Computed values

| Formula | Case | Functional | Average W-W bond length to the surface before the kick [Å] | ⟨d(W-O)⟩ to the surface before the kick [Å] | Initial Bader charge of the W recoil atom [e] | Average Bader charge on the bonded O neighbours prior to recoil [e] | Average Bader charge on the bonded W neighbours prior to recoil [e] |
|---|---|---|---|---|---|---|---|
| W(110)-(2×1)-O, 0.5 ML O in threefold hollow sites | recoil ejection of W from the surface, kick along the outward normal to W, 10 W-W and 2 W-O bonds to the surface, 1.14 Å below the highest atom, 1.13 nm² cell at 0 K | r²SCAN | 2.91 | 2.05 | 0.59 | -1.04 | 0.28 |